Computed values

We ran r2SCAN on TmZn3P3 (space group P63/mmc) and found that its in-plane electron effective mass m*_ab is 0.32 m₀ and its effective electron mass in the c direction is 7.1 m₀.
When RhVO4 (space group Cmmm) is calculated with r2SCAN, the average Bader charge of Rh is 1.62 e, the average Bader charge of V is 2.29 e and the average Bader charge of O is -0.98 e.
We ran r²SCAN+rVV10 on BaSrSiS4 (space group P21/m) and found that its average Bader charge of Ba is 1.54 e, its average Bader charge of Sr is 1.56 e, its average Bader charge of Si is 2.71 e and its average Bader charge of S is -1.45 e.
When VRu6Ga5 (space group Immm) is calculated with r2SCAN, the B_0 is 237 GPa.
When GeOF2 (space group P21) is calculated with r²SCAN+rVV10 shifted to the HSE06 gap, the real part of the refractive index at 589 nm with the electric field 16° off the a axis is 1.52, the index of refraction at 589 nm for light polarized 16° from the c-axis is 1.54 and the n_b(589 nm) is 1.55.
When CsPtUO6 (space group Imma) is calculated with r2SCAN, the nearest-neighbour bond length d(Pt–O) is 1.93 Å, the nearest-neighbour bond length d(U–O) is 2.04 Å and the nearest-neighbour bond length d(Cs–O) is 3.25 Å.
When Zn3Sb4O6F6 (space group I-43m) is calculated with r2SCAN, the conduction-band effective mass is 0.58 m₀.
When ZrPdAl5 (space group P4/mmm) is calculated with r2SCAN, the n(Zr 4d) per atom summed over filled states is 3.5, the DOS-weighted average of E − E_F over occupied Zr 4d states is -2.80 eV, the n(Pd 4d) per atom summed over filled states is 9.3, the DOS-weighted average of E − E_F over occupied Pd 4d states is -5.18 eV, the n(Al 3p) per atom summed over filled states is 2.1 and the DOS-weighted average of E − E_F over occupied Al 3p states is -4.03 eV.